Computed values

Q: What does PBE0-D3(BJ) give for gaseous SiPh(NMe2)3?
A: The dipole moment is 0.25 D, the HOMO eigenvalue is -6.03 eV, the computed E$_{LUMO}$ − E$_{HOMO}$ is 5.56 eV, the zero-point correction is 894.6 kJ/mol, the S° at T = 298 K is 588 J/(mol K) and the harmonic frequency of the mode with the highest IR intensity is 1023 cm^-1.

Q: What does HSE06 give for Se on Si's site in β-MoSi2 (space group P6222)?
A: The nearest-neighbour Se–Mo distance, charge state +2 is 2.54 Å, the off-centre displacement of the Se atom at charge +2 is 0.02 Å, the nearest-neighbour Se–Mo distance, charge state 0 is 2.57 Å and the off-centre displacement of the Se atom at charge 0 is 0.04 Å.